When tetragonal Ba3InO4F (I4/mcm, #140) is calculated with SevenNet-l3i5 (machine-learned potential) (remark: without LO-TO splitting), the highest zone-center phonon is 577 cm-1.